low-density amorphous InGaZnO4 (5.24 g/cm³), O atom (bonded to 2 In, 1 Ga and 1 Zn; 2.79 Å from the defect) at an O vacancy (charge +2; the missing O was bonded to 2 In and 2 Zn; nearest metals Zn at 2.3 Å, In at 2.5 Å, Zn at 3.1 Å, Ga at 3.3 Å and In at 3.3 Å) by HSE06 on r2SCAN geometries (remark: such values missed their lab check; a learned potential made the glass) -> quadrupole coupling C_Q of ¹⁷O -1.73 MHz
amorphous In-Ga oxide (In:Ga = 1:2), O atom (bonded to 2 In and 1 Ga; 2.50 Å from the defect) at interstitial H (charge -1; as H on metal; nearest metals In at 1.8 Å, Ga at 1.9 Å, Ga at 3.2 Å, In at 3.3 Å and Ga at 3.7 Å) by LAK on r2SCAN geometries (remark: such values missed their lab check; a learned potential made the glass; usually not the lowest form at this charge) -> quadrupole coupling C_Q of ¹⁷O 5.61 MHz